DFT results

Zn4N (space group Pm-3m); DFT-LDA; density of states within about 0.2 eV of the Fermi level 0.347 states/eV per atom
Hf3Pt (space group Cmcm); BLYP; density of states within about 0.2 eV of the Fermi level 1.140 states/eV per atom
FePdS2 (space group P-6m2); GGA-PBEsol; density of states within about 0.2 eV of the Fermi level 0.852 states/eV per atom; mean Fermi velocity 2.512 10⁵ m/s; spin polarisation near the Fermi level -26.03 %; shear modulus (Hill average) 37.18 GPa; Young's modulus (Hill average) 100.3 GPa; elastic constant C11 133.9 GPa
Mo4AuGeC2 (space group P-6m2), ε_[11-20] = -1.6%, uniaxial; HISS; density of states within about 0.2 eV of the Fermi level 0.370 states/eV per atom; energy relative to the unstrained cell 2.931 meV/atom; uniaxial stress, positive in tension -4.487 GPa
L12 NbRu3 (space group Pm-3m), ε_[110] = -2.4%, uniaxial; GGA-PBEsol; density of states within about 0.2 eV of the Fermi level 1.103 states/eV per atom; mean Fermi velocity 4.786 10⁵ m/s; uniaxial stress, positive in tension -9.537 GPa
Ti2Te3 (space group R-3), -1.5% biaxial strain in the (10-10) plane; DFT-LDA; density of states within about 0.2 eV of the Fermi level 0.742 states/eV per atom
Hf2IrAl5 (space group C2/m); optB88-vdW; density of states within about 0.2 eV of the Fermi level 0.442 states/eV per atom
CoTiRhSe4 (space group Cm); GGA-PBEsol; density of states within about 0.2 eV of the Fermi level 0.646 states/eV per atom; spin polarisation near the Fermi level -2.13 %; largest spin moment on one atom 0.324 μB